## Li12Sc4SO11 [Amm2], on the lattice of Li12Mn4SO11
B3LYP results
remark: doubtful: the step to a band edge, which was taken from another method's bands, may not hold here
calculated bandgap energy: 1.57 eV

## SnTiSe4 [I-4]
PBE results
calculated bandgap energy: 0.53 eV

## ZrHfO₄ [Cmmm], +3% uniaxial strain along [100]
PBE results
calculated bandgap energy: 3.53 eV

## Zn₂CdO₃ [I-4m2]
HSE06@PBE results
calculated bandgap energy: 1.73 eV